Computed values

Task: estimate the SOGGA11 result for Cs₅AuAs₂ (R3̄m, no. 166).
Answer: polycrystalline shear modulus in the Voigt-Reuss-Hill approximation 1.51 GPa, polycrystalline Young's modulus (Hill) 4.25 GPa, elastic constant C11 11.07 GPa, elastic constant C12 9.66 GPa, elastic constant C13 5.39 GPa and elastic constant C33 9.10 GPa

Q: What does PET-OMat-S (machine-learned potential) give for Nb2WCrC2 (P4mm)?
A: The polycrystalline shear modulus in the Voigt-Reuss-Hill approximation is 145.1 GPa, the polycrystalline Young's modulus (Hill) is 366.9 GPa, the elastic constant C11 is 424.4 GPa, the elastic constant C12 is 205.1 GPa, the elastic constant C13 is 145.1 GPa and the elastic constant C33 is 498.0 GPa.

Q: What does MACE-MPA-0 (machine-learned potential) give for IrCo₂Al (P4/mmm, no. 123) (remark: doubtful: it relaxed to a cell whose proportions differ from the given one's by over 8%)?
A: The polycrystalline shear modulus in the Voigt-Reuss-Hill approximation is 89.29 GPa, the polycrystalline Young's modulus (Hill) is 231.9 GPa, the elastic constant C11 is 330.9 GPa, the elastic constant C12 is 95.80 GPa, the elastic constant C13 is 173.3 GPa and the elastic constant C33 is 201.8 GPa.

Task: estimate the MACE-MPA-0 (machine-learned potential) result for Rb₈SiGeO₈ (P1, no. 1).
Answer: polycrystalline shear modulus in the Voigt-Reuss-Hill approximation 6.93 GPa, polycrystalline Young's modulus (Hill) 19.42 GPa, highest phonon frequency at q = 0 for the cell used in the calculation 800.1 cm^-1, Rb₄SiO₄–Rb₄GeO₄ mixing energy (P1̄ endmembers as reference) 1.084 meV/atom, isotropic Poisson ratio (VRH) 0.401 and longitudinal wave speed cL in a polycrystal 3.274 km/s

Q: What does r²SCAN give for AgInTe₄ (P1̄, no. 2)?
A: The polycrystalline shear modulus in the Voigt-Reuss-Hill approximation is 13.09 GPa, the polycrystalline Young's modulus (Hill) is 33.92 GPa, the isotropic Poisson ratio (VRH) is 0.296, the longitudinal wave speed cL in a polycrystal is 2.610 km/s, the vt (polycrystal) is 1.406 km/s and the Debye temperature derived from elastic moduli is 149.3 K.

Task: estimate the MACE-MPA-0 (machine-learned potential) result for MgNi₆P₄ (P6̄m2, no. 187).
Answer: polycrystalline shear modulus in the Voigt-Reuss-Hill approximation 51.83 GPa, polycrystalline Young's modulus (Hill) 139.3 GPa, elastic constant C11 236.9 GPa, elastic constant C12 104.8 GPa, elastic constant C13 110.7 GPa and elastic constant C33 210.0 GPa

Task: estimate the MACE-MPA-0 (machine-learned potential) result for Sc₅SbAs₃S (Imm2, no. 44).
Answer: polycrystalline shear modulus in the Voigt-Reuss-Hill approximation 52.54 GPa, polycrystalline Young's modulus (Hill) 128.6 GPa, highest phonon frequency at q = 0 for the cell used in the calculation 282.4 cm^-1, Sc₅As₄S–Sc₅Sb₄S mixing energy (Immm endmembers as reference) 23.42 meV/atom, isotropic Poisson ratio (VRH) 0.224 and longitudinal wave speed cL in a polycrystal 5.580 km/s

Task: estimate the PET-OMat-S (machine-learned potential) result for CaLa₃Pt₂ (Pmc2₁, no. 26).
Answer: polycrystalline shear modulus in the Voigt-Reuss-Hill approximation 12.36 GPa, polycrystalline Young's modulus (Hill) 34.15 GPa, isotropic Poisson ratio (VRH) 0.381, longitudinal wave speed cL in a polycrystal 2.813 km/s, vt (polycrystal) 1.232 km/s and Debye temperature derived from elastic moduli 135.1 K

Q: What does SevenNet-l3i5 (machine-learned potential) give for Co21Ni2Pt (Immm)?
A: The polycrystalline shear modulus in the Voigt-Reuss-Hill approximation is 73.02 GPa, the polycrystalline Young's modulus (Hill) is 188.2 GPa, the highest phonon frequency at q = 0 for the cell used in the calculation is 267.1 cm^-1, the Co₇Pt–Co₇Ni mixing energy (Fm3̄m endmembers as reference) is -3.688 meV/atom, the isotropic Poisson ratio (VRH) is 0.288 and the longitudinal wave speed cL in a polycrystal is 5.038 km/s.

Task: estimate the PBEsol result for GaSO3H (P-1).
Answer: polycrystalline shear modulus in the Voigt-Reuss-Hill approximation 10.97 GPa, polycrystalline Young's modulus (Hill) 26.83 GPa, highest phonon frequency at q = 0 for the cell used in the calculation 2042 cm^-1, isotropic Poisson ratio (VRH) 0.224, longitudinal wave speed cL in a polycrystal 3.154 km/s and vt (polycrystal) 1.882 km/s

Task: estimate the PBEsol result for CdHgZn₆Se₈ (P4̄2m, no. 111).
Answer: polycrystalline shear modulus in the Voigt-Reuss-Hill approximation 23.97 GPa, polycrystalline Young's modulus (Hill) 63.62 GPa, elastic constant C11 81.06 GPa and elastic constant C12 51.47 GPa

Q: What does PET-OMAD-S (machine-learned potential) give for CsCdAs (P4/nmm, no. 129)?
A: The polycrystalline shear modulus in the Voigt-Reuss-Hill approximation is 13.31 GPa, the polycrystalline Young's modulus (Hill) is 32.70 GPa, the elastic constant C11 is 49.94 GPa, the elastic constant C12 is 7.82 GPa, the elastic constant C13 is 11.73 GPa and the elastic constant C33 is 25.12 GPa.

Q: What does SevenNet-l3i5 (machine-learned potential) give for Mn₃BeSe₄ (P4̄3m, no. 215) (remark: not the ground state)?
A: The polycrystalline shear modulus in the Voigt-Reuss-Hill approximation is 14.65 GPa, the polycrystalline Young's modulus (Hill) is 40.90 GPa, the highest phonon frequency at q = 0 for the cell used in the calculation is 399.6 cm^-1, the BeSe–MnSe mixing energy (F4̄3m endmembers as reference) is 6.532 meV/atom, the isotropic Poisson ratio (VRH) is 0.396 and the longitudinal wave speed cL in a polycrystal is 4.469 km/s.

Q: What does MACE-MPA-0 (machine-learned potential) give for SrLa₂ (I4/mmm, no. 139)?
A: The polycrystalline shear modulus in the Voigt-Reuss-Hill approximation is 15.44 GPa, the polycrystalline Young's modulus (Hill) is 37.82 GPa, the elastic constant C11 is 51.74 GPa, the elastic constant C12 is -0.41 GPa, the elastic constant C13 is 15.27 GPa and the elastic constant C33 is 43.28 GPa.

Task: estimate the PET-OMAD-S (machine-learned potential) result for Ag₄Zn₂Ga₅ (C2/m, no. 12).
Answer: polycrystalline shear modulus in the Voigt-Reuss-Hill approximation 19.02 GPa, polycrystalline Young's modulus (Hill) 52.95 GPa, isotropic Poisson ratio (VRH) 0.392, longitudinal wave speed cL in a polycrystal 3.560 km/s, vt (polycrystal) 1.499 km/s and Debye temperature derived from elastic moduli 199.2 K

Q: What does PET-OMAD-S (machine-learned potential) give for ScPt2Si (Cmcm)?
A: The polycrystalline shear modulus in the Voigt-Reuss-Hill approximation is 79.25 GPa, the polycrystalline Young's modulus (Hill) is 207.3 GPa, the isotropic Poisson ratio (VRH) is 0.308, the longitudinal wave speed cL in a polycrystal is 4.817 km/s, the vt (polycrystal) is 2.536 km/s and the Debye temperature derived from elastic moduli is 337.8 K.

Q: What does MACE-MPA-0 (machine-learned potential) give for Sr6SiGeN6 (R3)?
A: The polycrystalline shear modulus in the Voigt-Reuss-Hill approximation is 37.46 GPa, the polycrystalline Young's modulus (Hill) is 92.68 GPa, the highest phonon frequency at q = 0 for the cell used in the calculation is 649.1 cm^-1, the Sr₃GeN₃–Sr₃SiN₃ mixing energy (R3̄ endmembers as reference) is -7.978 meV/atom, the isotropic Poisson ratio (VRH) is 0.237 and the longitudinal wave speed cL in a polycrystal is 4.913 km/s.

Task: estimate the PET-MAD-S 1.6 (machine-learned potential) result for Ca₂Cu₃Ge (P6₃/mmc, no. 194).
Answer: polycrystalline shear modulus in the Voigt-Reuss-Hill approximation 38.01 GPa, polycrystalline Young's modulus (Hill) 96.42 GPa, elastic constant C11 119.7 GPa, elastic constant C12 43.94 GPa, elastic constant C13 39.58 GPa and elastic constant C33 139.5 GPa

Task: estimate the MACE-MPA-0 (machine-learned potential) result for Sr₆S₅Se (C2/m, no. 12).
Answer: polycrystalline shear modulus in the Voigt-Reuss-Hill approximation 31.53 GPa, polycrystalline Young's modulus (Hill) 77.12 GPa, isotropic Poisson ratio (VRH) 0.223, longitudinal wave speed cL in a polycrystal 4.871 km/s, vt (polycrystal) 2.909 km/s and Debye temperature derived from elastic moduli 314.1 K

Q: What does optB88-vdW give for ilmenite-type LN (R3̄, no. 148)?
A: The polycrystalline shear modulus in the Voigt-Reuss-Hill approximation is 40.79 GPa, the polycrystalline Young's modulus (Hill) is 105.2 GPa, the elastic constant C11 is 210.6 GPa, the elastic constant C12 is 99.51 GPa, the elastic constant C13 is 18.91 GPa and the elastic constant C33 is 118.9 GPa.
Measurements on LiNbO3 (R3c) find a shear modulus of 68 GPa and a Young's modulus of 170 GPa.

Task: estimate the MACE-MPA-0 (machine-learned potential) result for Fe₂RuCo₅Ni₂ (Cm, no. 8).
Answer: polycrystalline shear modulus in the Voigt-Reuss-Hill approximation 81.04 GPa, polycrystalline Young's modulus (Hill) 211.5 GPa, highest phonon frequency at q = 0 for the cell used in the calculation 246.7 cm^-1, Fe₃Co₅Ni₂–Ru₃Co₅Ni₂ mixing energy (Cm endmembers as reference) 11.62 meV/atom, isotropic Poisson ratio (VRH) 0.305 and longitudinal wave speed cL in a polycrystal 5.655 km/s

Q: What does PET-OMat-S (machine-learned potential) give for Sr₂MnReSi₂ (P4̄m2, no. 115)?
A: The polycrystalline shear modulus in the Voigt-Reuss-Hill approximation is 27.07 GPa, the polycrystalline Young's modulus (Hill) is 67.34 GPa, the isotropic Poisson ratio (VRH) is 0.244, the longitudinal wave speed cL in a polycrystal is 3.834 km/s, the vt (polycrystal) is 2.232 km/s and the Debye temperature derived from elastic moduli is 255.3 K.

Task: estimate the MACE-MPA-0 (machine-learned potential) result for YPt2Al (P63/mmc).
Answer: polycrystalline shear modulus in the Voigt-Reuss-Hill approximation 52.86 GPa, polycrystalline Young's modulus (Hill) 137.9 GPa, elastic constant C11 198.5 GPa, elastic constant C12 103.6 GPa, elastic constant C13 71.82 GPa and elastic constant C33 174.0 GPa

Q: What does PET-OMat-S (machine-learned potential) give for Y₄SnSbSeS (P2/m, no. 10)?
A: The polycrystalline shear modulus in the Voigt-Reuss-Hill approximation is 34.71 GPa, the polycrystalline Young's modulus (Hill) is 88.10 GPa, the highest phonon frequency at q = 0 for the cell used in the calculation is 214.9 cm^-1, the Y₄SnSbSe₂–Y₄SnSbS₂ mixing energy (P2/m endmembers as reference) is 2.281 meV/atom, the isotropic Poisson ratio (VRH) is 0.269 and the longitudinal wave speed cL in a polycrystal is 4.442 km/s.

Task: estimate the SOGGA result for CsRbMn2Br6 (P-6m2) (remark: not the ground state).
Answer: polycrystalline shear modulus in the Voigt-Reuss-Hill approximation 4.94 GPa, polycrystalline Young's modulus (Hill) 13.35 GPa, highest phonon frequency at q = 0 for the cell used in the calculation 226.8 cm^-1, maximum local spin moment 4.364 Bohr magnetons, CsMnBr₃–RbMnBr₃ mixing energy (P63/mmc endmembers as reference) 0.605 meV/atom and isotropic Poisson ratio (VRH) 0.353

Task: estimate the PET-OMat-S (machine-learned potential) result for MoCu₅ (R32, no. 155).
Answer: polycrystalline shear modulus in the Voigt-Reuss-Hill approximation 40.79 GPa, polycrystalline Young's modulus (Hill) 112.6 GPa, elastic constant C11 240.4 GPa, elastic constant C12 138.9 GPa, elastic constant C13 104.0 GPa and elastic constant C33 238.5 GPa

Task: estimate the PET-OMAD-S (machine-learned potential) result for HfMoSi (P-62m).
Answer: polycrystalline shear modulus in the Voigt-Reuss-Hill approximation 91.42 GPa, polycrystalline Young's modulus (Hill) 234.3 GPa, elastic constant C11 302.5 GPa, elastic constant C12 118.3 GPa, elastic constant C13 132.8 GPa and elastic constant C33 242.8 GPa

Q: What does PBEsol give for Ga₅P₂Sb₃ (Imm2, no. 44)?
A: The polycrystalline shear modulus in the Voigt-Reuss-Hill approximation is 37.77 GPa, the polycrystalline Young's modulus (Hill) is 94.13 GPa, the isotropic Poisson ratio (VRH) is 0.246, the empirically estimated Vickers hardness is 5.703 GPa, the longitudinal wave speed cL in a polycrystal is 4.647 km/s and the vt (polycrystal) is 2.697 km/s.

Task: estimate the EAM (force field) result for Ag₂Cu₃ (I4/mmm, no. 139).
Answer: polycrystalline shear modulus in the Voigt-Reuss-Hill approximation 28.00 GPa, polycrystalline Young's modulus (Hill) 77.86 GPa, elastic constant C11 145.6 GPa, elastic constant C12 88.25 GPa, elastic constant C13 120.0 GPa and elastic constant C33 138.8 GPa

Q: What does EAM (force field) give for CoPt (I4₁/amd, no. 141)?
A: The polycrystalline shear modulus in the Voigt-Reuss-Hill approximation is 65.32 GPa, the polycrystalline Young's modulus (Hill) is 179.8 GPa, the elastic constant C11 is 290.5 GPa, the elastic constant C12 is 219.1 GPa, the elastic constant C13 is 216.7 GPa and the elastic constant C33 is 297.3 GPa.
As measured, CoPt (phase not stated) has a Young's modulus of 196.13 GPa (tempered after quenching, partly ordered).

Task: estimate the r²SCAN result for Cs₂PtIClBr₂ (Pm, no. 6).
Answer: polycrystalline shear modulus in the Voigt-Reuss-Hill approximation 5.70 GPa, polycrystalline Young's modulus (Hill) 14.25 GPa, Cs₂PtCl₂Br₂–Cs₂PtI₂Br₂ mixing energy (Pmm2 endmembers as reference) 0.163 meV/atom, isotropic Poisson ratio (VRH) 0.249, longitudinal wave speed cL in a polycrystal 1.980 km/s and vt (polycrystal) 1.144 km/s

Task: estimate the MACE-MPA-0 (machine-learned potential) result for Ba₃Au₃Ag₂ (Cmcm, no. 63).
Answer: polycrystalline shear modulus in the Voigt-Reuss-Hill approximation 13.13 GPa, polycrystalline Young's modulus (Hill) 33.83 GPa, isotropic Poisson ratio (VRH) 0.289, longitudinal wave speed cL in a polycrystal 2.349 km/s, vt (polycrystal) 1.280 km/s and Debye temperature derived from elastic moduli 134.5 K